At the rev-vdW-DF2//r²SCAN+rVV10 level, the reaction Ru(tmm)(CO)3 → C7H5O3Ru* + H* (by C-H scission; Ru(tmm)(CO)3 = tricarbonyl(trimethylenemethane)ruthenium) at a full inhibitor layer of butylphosphonic acid (bound by BuPO3H2 → PC4H10O3* + ½ H2; 5.4 per nm²) on clean (0001) surface of cobalt (1.47 nm² supercell) (remark: not checked against measurements; from a constrained structure, not a true saddle; the inhibitors move aside, over an unknown barrier) shows an E_TS − E(separated reactants) of 7.88 eV, an energy barrier with respect to the adsorbed state of 8.17 eV and an E_TS(inhibited) − E_TS(uninhibited), each at its best site of 10.07 eV.

According to optB88-vdW//r²SCAN+rVV10, the reaction C6H15OSi* + H2 → C6H16OSi + H* at a full inhibitor layer of butyl(dimethylamino)dimethylsilane (bound by SiMe2(nBu)(NMe2) + H* → SiC6H15* + C2H7N; 2.7 per nm²) on a-Al2O3 (7.2 OH/nm²) (1.11 nm² supercell) (remark: r2SCAN+rVV10 missed its lab check on layers' densities and losses; one patch of a glass that a learned potential made; the slab has a lower form) has an energy barrier with respect to the adsorbed state of 1.93 eV, an E_TS − E(separated reactants) of 1.85 eV, a ΔE_r for forming the adsorbed products from the non-interacting reactants of 1.81 eV, a reaction energy from the separated reactants to the separated products of 2.49 eV and a desorption energy E_des of the gas-phase product of 0.68 eV.

According to transition-state theory on r²SCAN+rVV10, the reaction RuCp2 → Ru(C5H5)* + C5H5* (RuCp2 = bis(cyclopentadienyl)ruthenium) on H-covered Ru(0001) (1 ML, fcc sites) (1.01 nm² periodic slab, gas held at 10 Pa) (remark: this method missed its lab check on sticking probabilities; another reaction may be faster; the product can fall back, so it assumes a further step that takes 1 s; the saddle covers only part of the step; the saddle may be that of another motion; with estimated vibrations) has a log10 of the site-normalized net reaction rate in s⁻¹ at 150 °C, with competing channels neglected of -17.1, a log10 of the site-normalized net reaction rate in s⁻¹ at 250 °C, with competing channels neglected of -15.2, a log10 of the site-normalized net reaction rate in s⁻¹ at 350 °C, with competing channels neglected of -14.8 and a log10 of the site-normalized net reaction rate in s⁻¹ at 450 °C, with competing channels neglected of -14.5.

At the transition-state theory on HSE06-D3(BJ)//r²SCAN+rVV10 level, bis(ethylcyclopentadienyl)ruthenium adsorbed on a full inhibitor layer of butylphosphonic acid (bound by BuPO3H2 → PC4H10O3* + H*; 2.8 per nm²) on wurtzite CoO(0001) with 5.7 bridging OH per nm² (a model of cobalt's native oxide) (1.40 nm² cell, gas at 10 Pa) (remark: not checked against measurements; with estimated vibrations) shows a log10 of the equilibrium fractional coverage of the molecular (non-dissociated) precursor state at 250 °C, ignoring its reactions of -5.9.

At the transition-state theory on optB88-vdW//r²SCAN+rVV10 level, H2O adsorbed on a full inhibitor layer of butanoic acid (bound by nPrCOOH + OH* → C4H7O2* + H2O; 3.4 per nm²) on a-SiO2 (4.1 OH/nm²) (1.45 nm² periodic slab, gas held at 10 Pa) (remark: r2SCAN+rVV10 missed its lab check on layers' densities and losses; one patch of a glass that a learned potential made; the slab has a lower form) shows a log10 of the equilibrium fractional coverage of the molecular (non-dissociated) precursor state at 250 °C, ignoring its reactions of -7.5.

According to rev-vdW-DF2//r²SCAN+rVV10, the reaction LaCp3 → La(C5H5)2* + C5H5* (LaCp3 = tris(cyclopentadienyl)lanthanum) at a full inhibitor layer of aniline (bound by aniline → C6H6N* + ½ H2; 4.5 per nm²) on clean TiN (100) facet (1.78 nm² supercell) (remark: not checked against measurements; a surface atom is drawn up, over an unknown barrier; from a constrained structure, not a true saddle; its electronic state is in doubt) has an energy barrier with respect to the adsorbed state of 8.08 eV.

At the rev-vdW-DF2//r²SCAN+rVV10 level, the reaction MoO2Cl2 → MoO2Cl* + Cl* on Mo(110), with half a layer of O in threefold hollows (2×1) (1.12 nm² cell) (remark: not checked against measurements; other bonds change too; the path was followed in a higher electronic state) shows a ΔE_r for forming the adsorbed products from the non-interacting reactants of -2.14 eV.

According to rev-vdW-DF2//r²SCAN+rVV10, bis(ethylcyclopentadienyl)ruthenium adsorbed on a full inhibitor layer of 3-hexyne (bound by hexyne + H* → C6H11*; 2.7 per nm²), less one molecule per cell, on amorphous MoO3 with 4.1 OH per nm² (a model of molybdenum's native oxide) (1.46 nm² cell) (remark: not checked against measurements; one patch of a glass that a learned potential made) has a molecular adsorption energy, E(surface + molecule) − E(surface) − E(molecule) of -0.73 eV.

At the transition-state theory on HSE06-D3(BJ)//r²SCAN+rVV10 level, the reaction O-H* + MoCp2H2 → O-MoH(C5H5)2* + H2 (MoCp2H2 = bis(cyclopentadienyl)dihydridomolybdenum) on a-HfO2 (6.7 OH/nm²) (1.19 nm² periodic slab, gas held at 10 Pa) (remark: r2SCAN+rVV10 missed its lab check on sticking probabilities; one patch of a glass that a learned potential made; with estimated vibrations) shows a log10 of the site-normalized net reaction rate in s⁻¹ at 150 °C, with competing channels neglected of -14.3, a log10 of the site-normalized net reaction rate in s⁻¹ at 250 °C, with competing channels neglected of -9.0, a log10 of the site-normalized net reaction rate in s⁻¹ at 350 °C, with competing channels neglected of -6.5 and a log10 of the site-normalized net reaction rate in s⁻¹ at 450 °C, with competing channels neglected of -5.6.

According to optB88-vdW//r²SCAN+rVV10, the reaction HfCl4 → HfCl4* (between the inhibitors) at a full inhibitor layer of (dimethylamino)trimethylsilane (bound by SiMe3(NMe2) → SiC5H14N* + ½ H2; 2.0 per nm²) on clean (111) surface of rhodium (0.99 nm² supercell) (remark: not checked against measurements; its electronic state is in doubt; r2SCAN+rVV10's magnetism here may be an artefact; the inhibitors move aside, over an unknown barrier; the top may be a constrained point on the way into the layer) has an E_TS − E(separated reactants) of -0.06 eV and an energy barrier with respect to the adsorbed state of 0.80 eV.

At the optB88-vdW//r²SCAN+rVV10 level, the reaction Ru(tmm)(CO)3 → Ru(CO)3* + tmm* (Ru(tmm)(CO)3 = tricarbonyl(trimethylenemethane)ruthenium) at a full inhibitor layer of (dimethylamino)trimethylsilane (bound by SiMe3(NMe2) → SiC5H14N* + ½ H2; 1.9 per nm²), less one molecule per cell, on clean (110) surface of copper (1.08 nm² supercell) (remark: not checked against measurements; from a constrained structure, not a true saddle) shows an E_TS − E(separated reactants) of -0.68 eV, an energy barrier with respect to the adsorbed state of 0.78 eV and an E_TS(inhibited) − E_TS(uninhibited), each at its best site of 1.09 eV.

According to transition-state theory on optB88-vdW//r²SCAN+rVV10, the reaction MoO2Cl2 → MoO2Cl* + Cl* at a full inhibitor layer of aniline (bound by aniline → C6H6N* + ½ H2; 3.9 per nm²), less one molecule per cell, on bare cubic TaN(100), distorted (1.54 nm² periodic slab, gas held at 10 Pa) (remark: not checked against measurements; from a constrained structure, not a true saddle; its electronic state is in doubt; the ideal slab's distortion is peculiar to this cell; with estimated vibrations) has an Arrhenius parameter E_a for the rate constant from the adsorbed state at 400 °C of 0.72 eV, a common logarithm of the forward reaction rate coefficient (per second, from the adsorbed state) at 400 °C of 7.8, a decadic logarithm of the reverse reaction rate constant, k in s⁻¹, at 400 °C of 2.1 and a lg of the reactive collision probability at the surface at 400 °C of 0.0.

According to transition-state theory on rev-vdW-DF2//r²SCAN+rVV10, MoCl5 adsorbed on a full inhibitor layer of (dimethylamino)trimethylsilane (bound by SiMe3(NMe2) + H* → SiC3H9* + C2H7N; 2.3 per nm²), less one molecule per cell, on rutile SnO2(110) bearing 4.7 on-top (terminal) OH and 4.7 bridging OH per square nanometre (1.29 nm² supercell) (remark: not checked against measurements; sensitive to the slab's thickness; with estimated vibrations) has an Arrhenius E_a for molecular desorption at 400 °C of 1.13 eV, a log10 of the molecular desorption rate constant in s⁻¹ at 250 °C of 6.7, a log10 of the molecular desorption rate constant in s⁻¹ at 400 °C of 9.1 and a log10 of the molecular desorption rate constant in s⁻¹ at 550 °C of 10.7.

According to rev-vdW-DF2//r²SCAN+rVV10, H2O adsorbed on a full inhibitor layer of trimethoxy(phenyl)silane (bound by SiPh(OMe)3 → SiC9H13O3* + ½ H2; 1.3 per nm²) on bare W(110) (1.48 nm² cell) (remark: r2SCAN+rVV10 missed its lab check on layers' densities and losses; includes a rearrangement of the surface; some of the layer's molecules broke further as it was packed) has a molecular adsorption energy, E(surface + molecule) − E(surface) − E(molecule) of -0.79 eV.

At the transition-state theory on r²SCAN+rVV10 level, H2O adsorbed on a full inhibitor layer of pyridine (bound by pyridine → C5H4N* + H*; 3.8 per nm²) on bare C54-TiSi2(001) slab (1.57 nm² supercell) (remark: this method missed its lab check on layers' densities and losses; the slab has a lower form) shows an Arrhenius E_a for molecular desorption at 250 °C of 0.34 eV, a log10 of the attempt frequency for molecular desorption in s⁻¹ at 250 °C of 16.3, a log10 of the molecular desorption rate constant in s⁻¹ at 150 °C of 12.2 and a log10 of the molecular desorption rate constant in s⁻¹ at 250 °C of 13.0.

According to rev-vdW-DF2//r²SCAN+rVV10, an inhibitor layer of butanethiol (bound by BuSH → C4H9S* + ½ H2) on bare Ir(111) (1.59 nm² cell) (remark: r2SCAN+rVV10 missed its lab check on layers' densities and losses) has a maximum coverage before sites run out or added molecules gain over 1.9 eV less than the first of 6.3 molecules per nm².

At the transition-state theory on rev-vdW-DF2//r²SCAN+rVV10 level, the reaction Si-H* + Hf(OtBu)4 → Si-OtBu* + HfH(OtBu)3 (Hf(OtBu)4 = tetrakis(tert-butoxo)hafnium) on 4H-SiC(0001) with 1 ML of H (one atop each surface Si) (1.56 nm² periodic slab, gas held at 10 Pa) (remark: this method missed its lab check on sticking probabilities; a lower path may exist; on the hexagonally stacked one of this polytype's two terraces; with estimated vibrations) shows a common logarithm of the forward reaction rate coefficient (per second, from the adsorbed state) at 250 °C of -20.2.

According to transition-state theory on HSE06-D3(BJ)//r²SCAN+rVV10, the reaction Ru(dmpd)* + H2 → RuH(dmpd)* + H* (with that H on an atom that held the fragment) on amorphous WO3 with 4.1 OH per nm² (a model of tungsten's native oxide), carrying the product of O-H* + Ru(dmpd)2 → O-Ru(dmpd)* + Hdmpd (1.46 nm² periodic slab, gas held at 10 Pa) (remark: not checked against measurements; an unconfirmed saddle; its electronic state is in doubt; one patch of a glass that a learned potential made; the path was followed in a higher electronic state; the precursor's own reaction is doubtful; with estimated vibrations) has a common logarithm of the forward reaction rate coefficient (per second, from the adsorbed state) at 250 °C of -3.8.

According to rev-vdW-DF2//r²SCAN+rVV10, the reaction [C6H5O]* + Hf(NMe2)4 → NMe2* + [C6H5O]Hf(NMe2)3 (Hf(NMe2)4 = tetrakis(dimethylamido)hafnium) at a full inhibitor layer of phenol (bound by phenol → C6H5O* + H*; 1.7 per nm²), less one molecule per cell, on amorphous Si3N4 with 4.3 NH2 and 4.3 NH per nm² (1.16 nm² cell) (remark: not checked against measurements; its edge-sharing tetrahedra may be unusually reactive; one patch of a glass that a learned potential made; the slab has a lower form) has a ΔE_r for forming the adsorbed products from the non-interacting reactants of -1.07 eV and a reaction energy from the separated reactants to the separated products of -0.18 eV.

According to transition-state theory on optB88-vdW//r²SCAN+rVV10, bis(cyclopentadienyl)ruthenium adsorbed on disordered RuO2 layer on Ru(0001), with 3.8 OH per nm² (a model of ruthenium's native oxide) (1.57 nm² cell) (remark: not checked against measurements; its electronic state is in doubt; one patch of a glass that a learned potential made) has an Arrhenius E_a for molecular desorption at 250 °C of 1.00 eV, a log10 of the molecular desorption rate constant in s⁻¹ at 150 °C of 4.7, a log10 of the molecular desorption rate constant in s⁻¹ at 250 °C of 7.0, a log10 of the molecular desorption rate constant in s⁻¹ at 350 °C of 8.6 and a log10 of the molecular desorption rate constant in s⁻¹ at 450 °C of 9.6.

At the transition-state theory on optB88-vdW//r²SCAN+rVV10 level, tricarbonyl(trimethylenemethane)ruthenium adsorbed on a full inhibitor layer of aniline (bound by aniline → C6H6N* + H*; 3.6 per nm²) on adsorbate-free (111) surface of CoSi2 whose outermost trilayer is Si-Co-Si (1.10 nm² supercell) (remark: not checked against measurements; with estimated vibrations) shows an Arrhenius E_a for molecular desorption at 250 °C of 0.66 eV, a log10 of the molecular desorption rate constant in s⁻¹ at 150 °C of 9.6, a log10 of the molecular desorption rate constant in s⁻¹ at 250 °C of 11.2 and a log10 of the molecular desorption rate constant in s⁻¹ at 350 °C of 12.2.

At the transition-state theory on HSE06-D3(BJ)//r²SCAN+rVV10 level, H2 adsorbed on AlN(0001), with NH2 on three in four of the top Al atoms and NH3 on the rest, carrying the product of N-H* + Ru(EtCp)(dmpd) → N-Ru(EtCp)* + Hdmpd (1.00 nm² cell, gas at 10 Pa) (remark: not checked against measurements; the polar slab has an unscreened field; the precursor's own reaction is doubtful) shows a log10 of the equilibrium fractional coverage of the molecular (non-dissociated) precursor state at 250 °C, ignoring its reactions of -6.3.

According to optB88-vdW//r²SCAN+rVV10, H2 adsorbed on a-Ta2O5 (4.7 OH/nm²) bearing O-Ru(EtCp)* formed by O-H* + Ru(EtCp)(dmpd) → O-Ru(EtCp)* + Hdmpd (1.27 nm² supercell) (remark: not checked against measurements; a bond of the adsorbed molecule is much longer than in the gas; one patch of a glass that a learned potential made; the precursor's own reaction is doubtful; the slab has a lower form) has a molecular adsorption energy, E(surface + molecule) − E(surface) − E(molecule) of -0.37 eV.

According to transition-state theory on rev-vdW-DF2//r²SCAN+rVV10, the reaction Hf(NMe2)4 → Hf(NMe2)3* + NMe2* (Hf(NMe2)4 = tetrakis(dimethylamido)hafnium) on bare β-Mo2N(001) (1.44 nm² cell, gas at 10 Pa) (remark: this method missed its lab check on sticking probabilities; its electronic state is in doubt; r2SCAN+rVV10's magnetism here may be an artefact; the saddle may be that of another motion; the slab has a lower form; with estimated vibrations) has a common logarithm of the forward reaction rate coefficient (per second, from the adsorbed state) at 250 °C of 6.3.